Simulation summary

GGA-PBEsol gives HgBa₂AsSb [P2₁/m] a mean atomic volume of 35 Å3/atom. HSE06+D3 gives YAsS₄ [P-1] a mean atomic volume of 25 Å3/atom. MACE-MPA-0 (machine-learned potential) gives TiNi3Al6 [Amm2] a mean atomic volume of 14 Å3/atom. GGA-PBEsol predicts that PtNiRuTi [Pmmm] has a mean atomic volume of 13 Å3/atom. r²SCAN gives Y₂BaO₄ [Fd-3m] a mean atomic volume of 18 Å3/atom. r²SCAN gives RuW₄Ta₅ [P4/mmm] a mean atomic volume of 17 Å3/atom. GGA-PBEsol gives AuCuIr₂Ba₄ [Pm] a mean atomic volume of 35 Å3/atom. GGA-PBEsol gives ZnAgRbS₂ [Cmme] a mean atomic volume of 24 Å3/atom. GGA-PBEsol predicts that IrNi5 [Amm2] has a mean atomic volume of 11 Å3/atom. GGA-PBEsol gives CdSiP₂ [I-42d] a mean atomic volume of 21 Å3/atom. PET-OMat-S (machine-learned potential) predicts that Al₆Rh₂Co₃Pt [Amm2] has a mean atomic volume of 13 Å3/atom. GGA-PBEsol gives Mo₃CP [Cmcm] a mean atomic volume of 13 Å3/atom.